First-principles data

Compound & Symmetry & Functional & Result \\
\hline
Pd$_{4}$Pt$_{4}$Zn$_{3}$ & Cm, #8 & PET-OMAD-S (machine-learned potential) & bulk modulus 194 GPa \\
MgV2Rh3 & P4/mmm & DFT (r2SCAN) & volume 14.0 Å³ per atom \\